DFT results

At the r2SCAN+rVV10 level, the etch step ClF3(g) → ClF (near the surface, with no covalent bond to it) + 2 F (each on 1 Si) (ClF3 breaking its Cl-F bond) on bare Si(100), with buckled dimers (p(2×2)) (1.18 nm² cell) (remark: not checked against measurements; no saddle was found) shows an activation barrier with respect to the path's initial configuration of 0.00 eV.
At the r2SCAN+rVV10 level, the reaction Ge2H6(g) → Ge2H5* + H* (dissociative adsorption) at the two atoms of one dimer (bare Ge and bare Ge) on hydrogen-passivated (2×1) reconstruction of the silicon (001) surface, outside the reaction site (cell cross-section 2.36 nm² parallel to the surface) (remark: this method missed its lab check on barriers) shows an energy barrier measured from the adsorbed state of 0.52 eV, an apparent barrier referenced to separated reactants of -0.01 eV, an activation energy for the back reaction of 2.11 eV and an E_a,overall (largest energy increase from any state to a later one) of 0.52 eV.
According to r2SCAN+rVV10, the reaction C (adatom) + Si (top layer) → C (top layer) + Si (adatom) (an adatom's exchange into the top layer) on clean (001) surface of silicon with 2×1 periodicity (cell cross-section 2.36 nm² parallel to the surface) (remark: not checked against measurements) has an activation energy barrier (E_a) of 1.02 eV and an activation energy for the back reaction of 1.45 eV.
At the optB88-vdW//r2SCAN+rVV10 level, the reaction N-H* + BCl3 → N-BCl2* + HCl on amorphous Si3N4 surface with 4.3 NH2 nm⁻² and 4.3 NH nm⁻² (cell footprint 1.16 nm²) (remark: r2SCAN+rVV10 missed its lab check on barriers; includes a surface proton's move; its edge-sharing tetrahedra may be unusually reactive; one patch of a glass that a learned potential made; the slab has a lower form) shows a reaction barrier from the adsorbed state of 0.58 eV.
According to rev-vdW-DF2//r2SCAN+rVV10, the reaction O-SiH2(NEt2)* + N2O → O-SiH(NEt2)(OH)* + N2 (oxidant's insertion; following O-H* + SiH2(NEt2)2 → O-SiH2(NEt2)* + HNEt2; the grafted Si is bonded to one O of the surface) on silanol-terminated SiO2(101) in the α-cristobalite structure, α_OH = 4.9 OH/nm² (single silanols only) (cell cross-section 1.63 nm² parallel to the surface) (remark: not checked against measurements) has an energy barrier measured from the adsorbed state of 1.88 eV, an apparent barrier referenced to separated reactants of 1.68 eV, an E_b,rev referenced to the adsorbed products of 5.59 eV and an overall barrier height, largest energy difference between any state and a later, higher one, counting desorption of 1.88 eV.
At the HSE06-D3(BJ)//r2SCAN+rVV10 level, the ligand transfer F* + Sn(acac)2 → acac* + SnF(acac), which hands acac to a top Hf atom (originally bonded to 5 F and 3 O) on fluorinated (-111)-oriented slab of monoclinic HfO2 with 18.3 × 10¹⁴ fluorine atoms per cm² (simulation cell with a 1.31 nm² cross-section parallel to the surface) (remark: r2SCAN+rVV10 missed its lab check on barriers; a lower path may exist; crowded by its periodic images; the starting site has a lower form; the surface is metastable, as it has a lower form) shows an energy barrier from the adsorbed state of 0.33 eV, an energy of the TS referenced to the separated reactants of -0.70 eV and a reverse barrier height referenced to the adsorbed products of 1.59 eV.